Formula & Symmetry & Functional & Mass density [g/cm3] & Cohesive energy [eV per atom] & DOS at the Fermi level [per eV per atom] \\
\hline
KCu2F6 & I41md & r2SCAN & 3.60 & 3.64 & 0.123 \\